1. Li2Co2P3O11 [P1]: the learned potential PET-OMATPES, at its own relaxed structure and not DFT's equilibrium volume predicted by a machine-learned interatomic potential 11.92 Å³/atom, MLFF-predicted E_form after MLFF relaxation -2.139 eV atom⁻¹, MLIP energy above competing phases (MLIP-relaxed structures) 30 meV per atom
2. Na2ZnH4 [Pmn21]: DFT-PBE net magnetization 0.00 μ_B/atom
3. Ti3PtN [Pm-3m]: DFT-r2SCAN cell volume per atom 13.6 Å³/atom
4. Rb2Mn3Te4 [C222]: r2SCAN+rVV10 formation energy -0.91 eV atom⁻¹
5. TlCl2 [I41/a]: HSEsol formation energy -0.89 eV atom⁻¹
6. BiRhSe [P213]: r2SCAN+rVV10 cell volume per atom 21.0 Å³/atom
7. Li2CrO3 [C2/m]: r2SCAN+U theoretical density 3.69 g/cc, ΔE vs. competing phases 93 meV per atom
8. TaNb3B4 [Pmm2]: DFT-r2SCAN cell volume per atom 11.4 Å³/atom
9. MnFeGa [P-3m1]: DFT-PBE formation energy -0.08 eV atom⁻¹
10. Cd(OH)2 [Pmn21]: r2SCAN+D4 r2SCAN full-QHA average linear CTE at 300 K 17.0 ×10⁻⁶ K⁻¹, proportion of the expansion from positive-γ modes canceled by negative-γ modes at 300 K in r²SCAN 4 %
11. KMo2AsTe [P-6m2]: r2SCAN+rVV10 formation energy -0.42 eV atom⁻¹
12. Pa2Cu3Al [P63/mmc]: DFT-r2SCAN net magnetization 0.33 μ_B/atom
13. K2WNCl5 [I4mm]: r2SCAN+U+rVV10 theoretical direct band gap 1.99 eV
14. Cs5BiO5 [Cm]: DFT-r2SCAN theoretical density 5.56 g/cc, ΔE vs. competing phases 36 meV per atom, cohesive energy (E_coh) 3.13 eV atom⁻¹
15. Cs2AgCuCl5 [P4/mmm]: DFT-r2SCAN theoretical density 3.81 g/cc, cohesive energy (E_coh) 3.06 eV atom⁻¹, density of states at the Fermi level 0.031 per eV per atom
16. CoMnMoO6 [P-421m]: PBE+U largest atomic magnetic moment 2.83 μ_B, μ_0M 0.73 T, unsigned degree of spin polarisation at E_F 100 %, min(E_non-FM) − E_FM 10 meV per magnetic atom
17. RbIrF6 [R-3]: DFT-r2SCAN (remark: the magnetic order is undecided) net magnetization 0.00 μ_B/atom
18. Mn2Ni2N [P4/mmm]: DFT-r2SCAN cell volume per atom 11.1 Å³/atom
19. Ag3BS3 [R3]: r2SCANh cell volume per atom 19.9 Å³/atom
20. K4BiBr [I41/amd]: r2SCAN+rVV10 cell volume per atom 45.1 Å³/atom
21. Ta3Co [I4/mcm]: DFT-PBE theoretical density 14.95 g/cc, ΔE vs. competing phases 372 meV per atom, cohesive energy (E_coh) 7.18 eV atom⁻¹, density of states at the Fermi level 1.38 per eV per atom
22. ZnBe2N2 [R3m]: DFT-r2SCAN formation energy -0.77 eV atom⁻¹
23. FeVO3(OH) [P21/c]: r2SCAN+U formation energy -1.88 eV atom⁻¹
24. Co2Ge2Si [P-3m1]: DFT-r2SCAN theoretical density 7.53 g/cc, cohesive energy (E_coh) 4.44 eV atom⁻¹, density of states at the Fermi level 0.438 per eV per atom